According to r²SCAN + harmonic transition-state theory, migration of the B interstitial in cubic titanium nitride (TiN) (Fm-3m, #225) (in 1 bar B2H6 + 1 bar H2, dilute limit assumed, compound phases excluded) (remark: not checked against measurements) has a log10 permeability in atoms/(m·s) at 100 °C of -57.7, a log10 permeability in atoms/(m·s) at 400 °C of -19.7 and a log10 permeability in atoms/(m·s) at 800 °C of -1.9.
According to PBEsol + harmonic transition-state theory on rescaled r²SCAN geometries and vibrations, migration of the F interstitial in tetragonal Al3Ru2 (I4/mmm, #139) (1 bar F2 atmosphere, fastest transport direction, lying in the (001) plane, ideal dilute solution assumed, compound formation excluded) (remark: not checked against measurements; the barrier differs much at the rougher settings that chose the path; beyond the dilute limit, so only a formal value) has a log10 permeability in atoms/(m·s) at 100 °C of 12.3.